compound & case & method & remark & electric quadrupole coupling constant C_Q of the O-17 nucleus [MHz] & EFG asymmetry parameter η \\
\hline
a-InGaZnO$_{4}$ model prepared by cooling at 3 K/ps & O atom (bonded to 2 Ga and 2 Zn; 3.76 Å from the defect) at an O vacancy (charge +2; the missing O was bonded to 2 In and 1 Ga; nearest metals In at 2.5 Å, In at 2.6 Å, Ga at 2.6 Å, Ga at 3.2 Å and Zn at 3.2 Å) & r²SCAN & such values missed their lab check; a learned potential made the glass & 3.57 & 0.45 \\